Computed values

amorphous HfO2 with 6.7 OH/nm², reaction O-H* + HfCp2Me2 → O-Hf(C5H5)2Me* + CH4 (HfCp2Me2 = bis(cyclopentadienyl)dimethylhafnium) at a full inhibitor layer of bis(dimethylamino)dimethylsilane (bound by SiMe2(NMe2)2 + H* → SiC4H12N* + C2H7N; 1.7 per nm²), A = 1.19 nm², P = 10 Pa
functional: transition-state theory on r2SCAN+rVV10
remark: not checked against measurements; one patch of a glass that a learned potential made; with estimated vibrations
log10 of the net rate per site in s⁻¹, ignoring competing reactions (150 °C): -20.3
log10 of the net rate per site in s⁻¹, ignoring competing reactions (250 °C): -16.9
log10 of the net rate per site in s⁻¹, ignoring competing reactions (350 °C): -14.6